Simulation summary

r2SCAN+rVV10 shifted to the HSE06 gap gives Cs2NbSe2S (space group C2/m, no. 12) a refractive index along the b axis at 589 nm of 2.12, a refractive index at 589 nm in a direction 6° from the a axis of 2.35 and a refractive index n for 589 nm light polarised almost normal to the a–b plane of 2.47.

r2SCAN gives Sc2IrSi2 (space group P4/mbm, no. 127) a bulk modulus of 151 GPa.

r2SCAN gives Ba2La2O5 (space group Pnma) an occupation n_5p per Ba atom of 5.9, a centroid of the occupied Ba 5p PDOS (E_VBM = 0) of -11.14 eV, an occupation n_5d per La atom of 1.4, a centroid of the occupied La 5d PDOS (E_VBM = 0) of -1.96 eV, an occupation n_4f per La atom of 0.2 and a centroid of the occupied La 4f PDOS (E_VBM = 0) of -1.26 eV.

r2SCAN predicts that Sc6TaO12 (space group R-3) has a N(EF) with SOC of 0.43 per eV per atom and a cohesive energy including spin-orbit coupling of 7.03 eV per atom.

r2SCAN predicts that SrIrO3 (space group R-3c, no. 167) has a bare plasma frequency ωpl of 2.23 eV, a √⟨v_F²⟩ of 2.48 ×10⁵ m/s, a ρ0 × λ of 26.4 ×10⁻¹⁶ Ω m², a smallest principal plasma frequency of 2.10 eV, a maximum plasma frequency of 2.29 eV and a resistivity–mean free path product along the best axis of 25.2 ×10⁻¹⁶ Ω m².

r2SCAN+rVV10 gives Pt2VSe3 (space group P2_1/m, no. 11) a largest local spin moment inside an integration sphere of 0.90 μ_B.

HSE06 predicts that Nd3ReO7 (space group Cmcm, no. 63) (remark: 4f levels left out) has a calculated energy gap of 1.62 eV.

r2SCAN+rVV10 predicts that Rb2SiS3 (space group C2/m, no. 12) has a silicon electric field gradient (Vzz) of -3.66 ×10²¹ V/m² and a Si quadrupolar asymmetry parameter ηQ of 0.75.